First-principles data

formula; space group; theory; remark; energy of mixing ΔE_mix (reference states: CsZnSbCl₆ and CsZnSbBr₆, both in space group P312) [meV/atom]
CsZnSbBrCl₅; P1, No. 1; DFT (PBEsol); doubtful: the cell and its end members may not have kept one structure; -0.628
CsZnSbBr4Cl2; C2; HSE06 hybrid DFT; doubtful: it includes the strain energy of another functional's geometry; 0.318